Computed values

Mg on Ti's site in tetragonal SrTiO3 (I4/mcm) (charge -1, spin 1/2, about C1 symmetry, nucleus: Ti with 6 O at 1.87 to 2.08 Å, 1.95 Å from the atom with the most spin) was studied in PBEsol on HSE06 geometries (remark: this charge is never the stable one; some of the distortion may be the host's own), where its isotropic hyperfine parameter a for ⁴⁷Ti equals 3.08 MHz, its dipolar hyperfine constant T for ⁴⁷Ti (A∥ = a_iso + 2T) equals -0.05 MHz, its CQ(⁴⁷Ti) equals 22.9 MHz and its Voronoi spin population of the atom equals -0.025 electrons.

The point defect Cu_Ti in anatase TiO2 (charge 0, spin 3/2, about C2v symmetry, nucleus: Ti with 6 O at 1.88 to 1.98 Å, 3.75 Å from the atom with the most spin, mean of 2 alike) was studied in DD-PBE0 on HSE06 geometries (remark: hardly checked against measurements for such a metal; a lower, rearranged state exists), where its isotropic hyperfine parameter a for ⁴⁷Ti equals -1.36 MHz and its dipolar hyperfine constant T for ⁴⁷Ti (A∥ = a_iso + 2T) equals -0.37 MHz.